Calculated properties

rhombohedral Cu₃AuS₂ (#155) by HSE12s => computed E_gap 2.18 eV
orthorhombic HgZn₃Se₂Te₂ (#25) by PET-OMat-S+D3(BJ) (machine-learned potential) => polycrystalline shear modulus in the Voigt-Reuss-Hill approximation 20.39 GPa, VRH-averaged elastic modulus E 54.04 GPa, Poisson's ratio (Hill) 0.325, isotropic aggregate V_P 3.554 km/s, polycrystalline transverse sound velocity 1.808 km/s, Debye temperature from elastic constants 201.2 K
triclinic C₂₈H₂₄N₂O₄Te₄ (#2) by r²SCAN+D3(BJ) => average electron effective mass 0.85 m_0
hexagonal BI₃ (#176), pressure: 8 GPa by PET-OMat-S+D3(BJ) (machine-learned potential) => atomic volume 26.5 Å^3/atom
tetragonal BaNiPdP₄ (#119), uniaxially strained by -1% along [100] by HSEsol => atomic volume 18.0 Å^3/atom
rhombohedral Fe₄NiGa₂ (#166) by PET-OMat-S (machine-learned potential) => atomic volume 12.0 Å^3/atom
tetragonal Dy₄SnSiS₂ (#119) by PBEsol => DOS near E_F (about ±0.2 eV) 3.580 states/eV per atom, spin polarisation in the vicinity of the Fermi level -87.58 %, largest local spin magnetic moment μ_spin 4.716 μ_B
rhombohedral WMoSi₃C₅ (#160), -4.5% (0001) biaxial strain, out-of-plane dimension fixed by r²SCAN => average nearest-neighbor distance ⟨d_NN⟩ 1.861 Å, smallest first-neighbour distance of molybdenum 1.980 Å, longest Mo bond length in the first coordination shell 2.075 Å